{"compound": "Ba₂RuPbS₆", "space_group": "P4/mmm", "method": "r2SCAN+SOC", "DOS near E_F (about ±0.2 eV) [states/eV per atom]": 0.372, "maximum site-projected spin moment [Bohr magnetons]": 1.999, "maximum absolute site-resolved orbital moment m_orb [Bohr magnetons]": 0.067}
{"compound": "Ta₃Au", "space_group": "Cmmm", "system": "at 8 GPa", "method": "r2SCAN", "transverse sound velocity v_t of the polycrystalline aggregate [km/s]": 1.942, "Debye temperature (elastic) [K]": 253.2}
{"compound": "IrNiAg₃Ru₂", "space_group": "Cm", "method": "SevenNet-l3i5 (machine-learned potential)", "volume per atom [Å³/atom]": 15}
{"compound": "C₆H₈P₂O₄S", "space_group": "P2₁/m", "method": "TASK", "theoretical minimum direct energy gap [eV]": 2.039}